First-principles data

- Al2GeTe [I-42d]: HSE06+D3 calculated band gap with SOC 1.40 eV, energy relative to the most stable decomposition products 25 meV atom⁻¹
- nickel diantimonide (NiSb2) [Pnnm]: DFT-r2SCAN intermediate principal plasma energy normalized to the largest 0.92, solar-weighted absorptance of a planar surface 39 %, light transmittance τ_v of a layer of thickness 10 nm under daylight illumination 12 %, localised surface plasmon Q factor (−ε_1/ε_2) for 633 nm light 0.00, reflectivity at 633 nm 62 %, 633 nm reflectivity contrast between light polarizations 4 points
- (01-15)-oriented L11 PtAg surface: DFT-r2SCAN E_vac − E_F 4.8 eV
- Zn3Mn5O8 [P1]: r2SCAN+U formation energy -1.9 eV atom⁻¹
- (0001)-oriented LiRu7N2 surface [R3m]: DFT-r2SCAN surface energy per unit area 1.3 J m⁻²
- VMoH4 [P4/mmm], (101) surface: DFT-r2SCAN surface energy per unit area 1.2 J m⁻²
- SnO2 [Pbcn]: G₀W₀@r2SCAN, with spin-orbit coupling where it matters, at 300 K G0W0 hole density-of-states effective mass 5.23 m0
- MgZnTe3 [Pnma]: r2SCAN+rVV10 modulus of elasticity in shear 23 GPa, modulus of elasticity 58 GPa